Calculated properties

Crystal & Symmetry & Method & Result \\
\hline
Tm(OH)2Cl & Pnma & r²SCAN+D4 & lattice thermal conductivity κ$_a$ at 300 K from r2SCAN BTE calculations 2.23 W/m·K; BTE-calculated b-direction phonon thermal conductivity κ$_{ph}$ at 300 K in r2SCAN 8.58 W/m·K; c-axis lattice thermal conductivity at 300 K from the Boltzmann transport equation with r2SCAN 4.86 W/m·K; τ$_{4ph}$⁻¹/τ$_{tot}$⁻¹ for heat-carrying modes (r2SCAN-BTE, T = 300 K) 10.0 %; r2SCAN BTE mean free path Λ$_{50}$ at 50% thermal conductivity accumulation at 300 K 22.8 nm; isotopically pure average lattice thermal conductivity at 300 K (r2SCAN, BTE) 5.29 W/m·K \\
LiAgIn$_2$Te$_4$ & P222$_1$, no. 17 & r2SCAN & lattice thermal conductivity κ$_a$ at 300 K from r2SCAN BTE calculations 1.96 W/m·K; BTE-calculated b-direction phonon thermal conductivity κ$_{ph}$ at 300 K in r2SCAN 2.15 W/m·K; c-axis lattice thermal conductivity at 300 K from the Boltzmann transport equation with r2SCAN 2.27 W/m·K; r2SCAN BTE mean free path Λ$_{50}$ at 50% thermal conductivity accumulation at 300 K 126.4 nm; isotopically pure average lattice thermal conductivity at 300 K (r2SCAN, BTE) 2.14 W/m·K; r2SCAN four-phonon scattering fraction for heat-carrying modes at 300 K 25 % \\